With DFT-r2SCAN, we obtain for Mg5STe3Se [Cm] an average volume per atom of 29.6 Å3/atom. Calculations on intermetallic Sc$_{2}$RuCo(110) [Fm$\bar{3}$m] (11.0 Å thick film) with WC yield an electronic density of states near the Fermi level (within about 0.2 eV) of 0.862 states/eV per atom. Calculations on a neutral Sr-on-Au antisite in Sr2Pt3AuAs4 [P-4m2] (40-atom cell) with OFR2 yield an electronic density of states near the Fermi level (within about 0.4 eV) of 0.357 states/eV per atom. Calculations on the copper thallium aluminum selenide Cu$_{2}$TlAlSe$_{4}$ [I$\bar{4}$2m] with DFT-HSE06 yield a theoretical width of the largest electronic gap close to E$_{F}$ of 0.532 eV and a theoretical HOMO-LUMO gap of 0.406 eV. Calculations on a (010) surface slab of intermetallic SrAg$_{2}$In$_{5}$ (around 12 Å in thickness, indices relative to the ordered structure's axes, outermost In exchanged for Ga) with HSE03 yield an electron work function of 4.14 eV. Calculations on a neutral I vacancy (site 2 of 2) in CuFeI4 [C2] (36-atom cell, from the pure elements) with DFT-r2SCAN (remark: doubtful: it includes the strain energy of another functional's geometry) yield a defect formation energy of 1.70 eV. With DFT (LDA), we obtain for the (101) surface of Ni3CuAl2 [P4/mmm] (8.2 Å film) an electronic density of states near the Fermi level (within about 0.2 eV) of 0.538 states/eV per atom. With DFT (LDA), we obtain for a neutral O interstitial defect ($\mathrm{O_{i}}$) in calcium copper arsenide CaCuAs [P$\bar{6}$m2] (24-atom host supercell, chemical potentials taken from the elemental phases) (remark: doubtful: it includes the strain energy of another functional's geometry) a defect formation energy of -3.32 eV. With DFT-r2SCAN, we obtain for Cu substituting for Ag (3-fold site) in Ag4TeO4S [P213] (1 in 16) a cell parameter a of 8.691 Å, a mean dopant–neighbour distance over the 3 closest atoms of 2.107 Å and a per-atom volume change ΔV/V$_{0}$ of -1.685 %. With DFT-r2SCAN, we obtain for a (10$\bar{1}$0) surface slab of Zr$_{3}$Mn$_{3}$Ge$_{2}$Si (around 11 Å in thickness, indices relative to the ordered structure's axes, outermost Ge exchanged for Pb) an electron work function of 3.85 eV. With SevenNet-0 (machine-learned potential), we obtain for the potassium sodium niobium oxide KNaNb$_{2}$O$_{6}$ [P4/mmm] a heat of formation of -2.45 eV per atom. With vdW-DF3-opt2, we obtain for 2H-CuAlO2 [P63/mmc] a theoretical width of the largest electronic gap close to E$_{F}$ of 2.015 eV and a theoretical HOMO-LUMO gap of 2.015 eV. With DFT-PBEsol, we obtain for CsScTe2 [Cmcm] an average volume per atom of 34.5 Å3/atom. With DFT-PBEsol, we obtain for a (110) surface slab of intermetallic Ti$_{5}$Ru$_{3}$ (thickness ~9 Å, Fe replacing the outermost Ru atoms) an electron work function of 4.17 eV. Calculations on the (010) surface of CuZn3Ga [Cmcm] (5.7 Å film) with DFT-r2SCAN yield a specific surface energy of 0.99 J/m^2. Calculations on substitutional B on the C site (BC) in CaMo$_{2}$Ge$_{2}$C [P4/mmm] (1-in-4 replacement) with DFT-r2SCAN yield a substitutional energy of -0.03 eV. Calculations on a neutral Cu vacancy (VCu) in Cu$_{2}$SiTe$_{4}$ [I$\bar{4}$2m] (35-atom host supercell) with DFT-r2SCAN yield an electronic density of states near the Fermi level (within about 0.4 eV) of 0.649 states/eV per atom. Calculations on a neutral Ta vacancy (9-fold site) in Ta3Cu2 [I4/mmm] (25-atom cell) with DFT (LDA) yield an electronic density of states near the Fermi level (within about 0.4 eV) of 0.679 states/eV per atom. Calculations on the (100) surface of yttrium nickel germanide YNiGe$_{3}$ [Cmmm] (8.1 Å thick film) with HISS yield an electron work function of 4.40 eV. With DFT-HSE06, we obtain for substitutional S on the Te site (STe) in Ag$_{2}$TeI$_{4}$ [I4/m] (1-in-4 replacement) a theoretical width of the largest electronic gap close to E$_{F}$ of 2.327 eV and a theoretical HOMO-LUMO gap of 2.327 eV. With DFT-HSE06, we obtain for Co3In2O8 [C2/m] (remark: doubtful) a theoretical band gap of 0.66 eV. With SOGGA, we obtain for a neutral Cu vacancy (VCu) (site 2 of 3) in intermetallic Pt$_{2}$NiCu$_{5}$ [Pbam] (32-atom host supercell) an electronic density of states near the Fermi level (within about 0.4 eV) of 0.885 states/eV per atom. With DFT-r2SCAN, we obtain for intermetallic Mo$_{4}$Rh$_{8}$CoNi$_{3}$ [Cm] an average volume per atom of 13.3 Å3/atom. With HISS, we obtain for the (10$\bar{1}$0) surface of magnesium rhodium aluminum silicide Mg$_{3}$RhAl$_{3}$Si$_{2}$ [P$\bar{6}$2m] (5.8 Å thick film) (remark: doubtful) an electron work function of 4.44 eV.